Calculated properties

Calculations on a vacancy of O at the 180° domain wall on (100) in tetragonal PbTiO3 (with a and b clamped to SrTiO3, charge +2, defect at (0.5, 0, 0.5) of the non-polar parent's cell, one defect per 65 Å² of wall) with PBEsol on r2SCAN+rVV10 geometries (remark: not checked against measurements; uncorrected for its images' field, which can attract the wall) yield a domain-wall binding energy of the defect (positive = bound) of 0.222 eV and an energy difference between the two domains (absolute value) of 0.000 eV.

With LAK on r2SCAN geometries, we obtain for an O atom (bonded to 3 In and 1 Zn; 3.23 Å from the defect) at interstitial H (charge -1; as H on metal; nearest metals In at 1.8 Å, Zn at 1.9 Å, In at 2.7 Å, Zn at 2.8 Å and Zn at 3.6 Å) in amorphous In-Ga-Zn oxide (In:Ga:Zn = 5:1:3) (remark: such values missed their lab check; a learned potential made the glass; usually not the lowest form at this charge) a C_Q(¹⁷O) of 1.56 MHz.

Calculations on a substrate-free ZrO2 film with a thickness of 6 cation layers, cut parallel to the (001) plane of the polar Pca21 crystal (polarization axis c, -3% applied biaxial strain, 1 OH⁻ bound to the positively poled surface and as many H⁺ to the negatively poled one per 25 Å² cell) with HSE06 on r2SCAN+rVV10 geometries (remark: not checked against measurements; sensitive to the arrangement of H; the k-mesh can miss a band edge) yield an ionisation energy of the positively polarised face of 6.75 eV, an IP (P⁻ surface) of 7.45 eV, an E_vac − E_CBM at the positive polar face of 2.49 eV, an electron affinity of the negative polar surface of 3.19 eV and a calculated band-gap energy (counting any surface states) of 4.3 eV.

Calculations on gaseous GaHBr2 (name: dibromohydridogallium) with CCSD(T)//ωB97X-D3(BJ) yield an IE_v of 10.74 eV.

Calculations on a H–vacancy defect pair (H_i–Vac_Si) in zincblende Si0.5Ge0.5 (an ordered alloy, charge 0, Cs symmetry, local vibrational mode: the highest of 3, mainly a stretch of Ge-H) with PBEsol at r2SCAN's lattice yield a harmonic vibrational frequency (64-site supercell, single k-point) of 1853 cm-1.

Calculations on HF-induced Si–H bond breaking in the SiGe model cluster Si(GeH3)2F–H in water (associative attack at 1 molar etchant, with 3 more water molecules included explicitly) with ωB97M-V/SMD//B3LYP-D4 (remark: this method missed its lab check) yield a gas-phase electronic component of the free-energy barrier at 25 °C of 40.4 kJ mol⁻¹, a contribution of implicit solvation to the free energy of activation at 25 °C of -17.7 kJ mol⁻¹, a ZPE contribution to ΔG‡ at 25 °C of -6.6 kJ mol⁻¹, a thermal contribution to the activation enthalpy (excluding zero-point energy) at 25 °C of 2.5 kJ mol⁻¹ and a ΔG‡ − ΔH‡ at 25 °C (entropic term, −TΔS‡) of 45.9 kJ mol⁻¹.

Calculations on an O atom (bonded to 1 In, 1 Ga and 2 Zn at 1.97 to 2.24 Å) in a-InGaZnO (In:Ga:Zn = 3:1:2) (non-defective cell, melt-quench realization 5) with r2SCAN with semicore states (remark: such values missed their lab check; a learned potential made the glass) yield a C_Q(¹⁷O) of 2.87 MHz.

With RPBE//rev-vdW-DF2, we obtain for Si atom adsorbed on Ir(111) at a Si precoverage of 7.8 nm⁻² (1.03 nm² surface supercell) (remark: the same calculation in rev-vdW-DF2 missed its lab check on clean surfaces) an energy of formation from SiH4(g) and H2(g) of -0.47 eV and a change in adsorption energy relative to the clean surface (positive = weaker binding) of 0.73 eV.